DFT results

ωB97M-V/SMD//B3LYP-D4 with no outer waters and a literature proton hydration energy run on aqueous half-reaction [Ru(NH3)4(H2O)2]³⁺ + e⁻ ⇌ [Ru(NH3)4(H2O)2]²⁺ (remark: this method missed its lab check; the method's mean absolute error on like measurements is 0.49 V) finished: standard reduction potential vs SHE = 0.60 V
rev-vdW-DF2 run on reaction SiH2SiH2* → 2 SiH2* on Ni-terminated δ-Ni2Si(100) (axes b < a < c) finished: Si-Si distance in the transition state (breaking bond) = 2.90 Å, magnitude of the transition state's imaginary frequency (rigid slab) = 70 cm-1, net Bader charge on the adsorbate in the transition state = 0.52 e, zero-point correction to the forward barrier = -0.03 eV
RPBE//r2SCAN+rVV10 run on OH-terminated α-cristobalite SiO2(101) (4.9 single silanols/nm²), etch step (*CH2)2(*O)SiF + HF(g) + H2O(g) → (*CH2)(*O)SiF2 + *CH3 + H2O(g) (HF breaking the Si-C back bond, with H2O as the proton's relay; CH2 in place of two of the site's O neighbours), surface unit cell of 1.63 nm² (remark: not checked against measurements) finished: co-adsorption energy of both molecules before reaction (negative if bound) = -0.78 eV, reaction energy (from the separated reactants to the separated products) = -0.26 eV, reaction energy (from the separated reactants to the adsorbed products, before desorption) = -0.47 eV, desorption energy of the gaseous product = 0.22 eV
LAK on r2SCAN geometries run on amorphous InGaZnO4 (cooled at 270 K/ps), Zn atom (bonded to 6 O; to 5 O without the defect; 2.98 Å from the defect) at interstitial H (charge -1; as H on metal; nearest metals Ga at 1.6 Å, Ga at 2.2 Å, In at 2.2 Å, Ga at 2.8 Å and Zn at 3.0 Å) (remark: such values missed their lab check; a learned potential made the glass; usually not the lowest form at this charge) finished: quadrupole coupling C_Q of ⁶⁷Zn = 24.7 MHz
r2SCAN ΔSCF on r2SCAN+rVV10 geometries run on bare Ir(111), N atom (bonded to 2 C and Ta, and to Ir of the surface; one of 3 alike) of intact adsorbed Ta(NMe2)5, coverage 0.98 per nm² (remark: not checked against measurements; partly dissociated, with a bond stretched by over 18%) finished: core-level N 1s binding-energy shift (relative to N bonded to 2 C and Ta in gaseous Ta(NMe2)5, 1.45, 1.45 and 2.04 Å from its heavy neighbours, after adding the adsorbate-free surface's work function) = 1.27 eV, initial-state part of the N 1s shift (relative to N bonded to 2 C and Ta in gaseous Ta(NMe2)5, 1.45, 1.45 and 2.04 Å from its heavy neighbours, after adding the adsorbate-free surface's work function) = 3.58 eV, final-state (screening) part of the N 1s shift (relative to N bonded to 2 C and Ta in gaseous Ta(NMe2)5, 1.45, 1.45 and 2.04 Å from its heavy neighbours, after adding the adsorbate-free surface's work function) = -2.31 eV
rev-vdW-DF2 run on Mo(110) with adsorbed CH3C(CH2)OH (remark: this method missed its lab check) finished: adsorption energy (negative if bound) = -1.89 eV, formation energy (against CH4(g), H2O(g) and H2(g)) = 1.46 eV
HSE06 on r2SCAN geometries run on amorphous GaZnO_x (Ga/Zn = 1/5), Ga atom (bonded to 4 O; 3.78 Å from the defect) at an O vacancy holding one H (charge +1; as H on metal; the missing O was bonded to 4 Zn; nearest metals Zn at 1.8 Å, Zn at 1.9 Å, Zn at 1.9 Å, Zn at 2.7 Å and Ga at 3.8 Å) (remark: such values missed their lab check; a learned potential made the glass) finished: quadrupole coupling C_Q of ⁷¹Ga = 30.9 MHz
scalar-relativistic ωB97M-V run on an isolated pair of neutral C and Ar atoms, lowest electronic state found, relative to the separate atoms (remark: not checked against measurements) finished: interaction energy (2.4 Å apart) = 0.046 eV
DD-r2SCAN run on monoclinic hafnia, Ta substituting for Hf, spin magnetic moments of 0 and 1 μB in charge states +1 and 0, respectively (remark: such values missed their lab check) finished: relaxation energy (charge +1, from the geometry of charge 0) = 0.94 eV, Huang Rhys factor (charge +1, from the geometry of charge 0) = 15, effective phonon energy (charge +1, along the +1/0 configuration coordinate) = 54 meV, relaxation energy (charge 0, from the geometry of charge +1) = 0.91 eV, Huang Rhys factor (charge 0, from the geometry of charge +1) = 15, effective phonon energy (charge 0, along the +1/0 configuration coordinate) = 52 meV
PBEsol on r2SCAN geometries run on scandium trialuminide (Al3Sc) (#221), In substituting for Sc, rich limits from the elemental reference phases or the onset of spontaneous vacancy formation, neglecting secondary compound phases (remark: not checked against measurements) finished: solution energy (Al-rich, In from bulk In) = 1.57 eV, solution energy (Sc-rich, In from bulk In) = 3.46 eV
rev-vdW-DF2 run on SiHCl3/O-terminated TiN(111), O filling the next N layer, one in three O bearing H, adsorbed without dissociation, 1.08/nm² (remark: not checked against measurements; an idealized termination) finished: adsorption energy (negative if bound) = -0.44 eV
HSE run on oxygen vacancy in amorphous In–Ga–Zn–O (In:Ga:Zn = 1:1:2), sample-averaged, Fermi level at the conduction band minimum (n-type limit), ½O2 reference (remark: a learned potential made the glass; not checked against measurements) finished: formation energy at the most stable site (charge +2) = 2.40 eV, formation energy at the most stable site (charge 0) = 2.46 eV